Computed values

Q: What does PET-OMat-S (machine-learned potential) give for TaRh2 [C2/m, #12]?
A: The formation energy is -0.6 eV per atom.

Task: estimate the DFT-r2SCAN result for LaZnAg3Si2 [Amm2, #38] (remark: doubtful: it includes the strain energy of another functional's geometry).
Answer: formation energy -0.3 eV per atom

Task: estimate the OFR2 result for C2H10N2OTe3W [P21/c, #14].
Answer: electron effective mass 1.85 electron masses

Q: What does DFT-PBEsol give for HgMg3S4 [R3m] (remark: without LO-TO splitting)?
A: The highest zone-center phonon is 385 cm⁻¹.

Task: estimate the DFT-PBEsol result for Hf3Rh2PdAl3 [P-62m, #189].
Answer: calculated band gap 0.0 eV

Task: estimate the MS0 result for Sc3RuCoGa4 [P-6, #174] (biaxial ε∥ = -1.6%, (0001) plane).
Answer: density of states within about 0.2 eV of the Fermi level 0.525 states/eV per atom

Task: estimate the DFT-r2SCAN result for K2BiRuO6 [Fm-3m] (on the lattice of K2NbRuO6).
Answer: mean distance to the nearest neighbour 2.089 Å and mean distance from the Bi site to its 6 nearest neighbours 2.033 Å

Q: What does HSEsol give for NaAuSe [Cmcm]?
A: The calculated band gap is 2.6 eV.

Q: What does DFT (LDA) give for CoBiS3 [C2/m, #12] (remark: without LO-TO splitting)?
A: The highest zone-center phonon is 387 cm⁻¹.

Task: estimate the DFT-HSE06 result for YCuC [P42/mmc, #131].
Answer: calculated band gap 0.0 eV

Task: estimate the WC result for ZrMoCN [R3m, #160] (P = 6 GPa).
Answer: density of states within about 0.2 eV of the Fermi level 0.370 states/eV per atom and mean Fermi velocity 5.041 10⁵ m/s

Task: estimate the HSE03 result for NpBr3 [P63/m] (+1.6% biaxial strain in the (0001) plane).
Answer: calculated band gap 3.0 eV

Q: What does DFT (LDA) give for Al2B6N5P3 [P3m1, #156] (remark: doubtful: it includes the strain energy of another functional's geometry)?
A: The formation energy is -0.7 eV per atom.

Task: estimate the WC result for Ni2Pd4Cu3Sn3 [P3m1, #156].
Answer: calculated band gap 0.0 eV

Q: What does DFT-PBEsol give for Ru4NiGe5 [C2/m, #12]?
A: The formation energy is -0.2 eV per atom.

Q: What does mBJ give for AuAlS2 [P42/m] (remark: doubtful)?
A: The hole mass (harmonic mean over directions) is 1.377 m_e.

Q: What does DFT-r2SCAN give for cobalt(III) oxyfluoride [P41212, #92] (AFM ↑↓↑↓)?
A: The density of states within about 0.4 eV of the Fermi level is 0.341 states/eV per atom, the largest spin moment on one atom is 1.973 μB and the energy relative to the parallel start is -55.15 meV per Co atom.

Q: What does DFT-r2SCAN give for PdNiCuSn [Pmmm, #47] ([001]–[010] shear strain: +1.2%)?
A: The calculated band gap is 0.0 eV.

Q: What does rev-vdW-DF2 give for La2CI2 [P-3m1] (remark: doubtful: the gap is so narrow that the bands may be inverted)?
A: The hole mass (harmonic mean over directions) is 1.615 m_e.

Task: estimate the DFT-r2SCAN result for CrTa2NbN4 [R3m].
Answer: formation energy -1.0 eV per atom

Q: What does DFT-r2SCAN give for Sr4SeTe3 [Cmmm]?
A: The volume is 36 Å³ per atom.

Q: What does DFT-PBEsol give for Co5Pd3 [R3m, #160] (P = 2.5 GPa)?
A: The calculated band gap is 0.0 eV.

Q: What does MACE-MPA-0 (machine-learned potential) give for SrRh2O6 [P-31m]?
A: The lowest optical phonon at the zone centre (negative if imaginary) is 90.59 cm⁻¹.

Q: What does evGW0@PBEsol give for Pb2ZrTiO6 [P4/mmm]?
A: The calculated band gap is 2.6 eV.

Q: What does AM05 give for LiRuBi2O6 [R3, #146] (remark: not the ground state)?
A: The magnetic moment is 0.2 μB per atom.

Q: What does DFT-PBEsol give for MnCo3Al2 [P-3m1, #164] (uniaxial strain ∥ [0001]: -1.5%)?
A: The density of states within about 0.4 eV of the Fermi level is 0.594 states/eV per atom, the spin polarisation near the Fermi level is 57.81 %, the largest spin moment on one atom is 2.672 μB, the energy relative to the unstrained cell is 3.087 meV/atom and the uniaxial stress, positive in tension is -5.991 GPa.

Task: estimate the PET-OMat-S (machine-learned potential) result for Pt8Sn [I4/mmm, #139].
Answer: volume 16 Å³ per atom

Q: What does DFT-r2SCAN give for Ta4MoIr3 [I4/mmm]?
A: The density of states within about 0.2 eV of the Fermi level is 0.861 states/eV per atom.

Q: What does DFT-PBEsol give for Nb3Co2PtSi3 [P3m1, #156]?
A: The magnetic moment is 0.1 μB per atom.

Task: estimate the MACE-MPA-0 (machine-learned potential) result for Mn2Cu2N [P4/mmm, #123].
Answer: shear modulus (Hill average) 47.01 GPa, Young's modulus (Hill average) 125.5 GPa, elastic constant C11 165.2 GPa, elastic constant C12 70.68 GPa, elastic constant C13 111.8 GPa and elastic constant C33 308.0 GPa

Task: estimate the DFT-HSE06 result for Co4PdFe [Cm, #8].
Answer: magnetic moment 1.9 μB per atom

Task: estimate the r2SCAN-L result for Ni7Ge [P-6m2, #187] (biaxial ε∥ = +3.6%, (0001) plane).
Answer: magnetic moment 0.4 μB per atom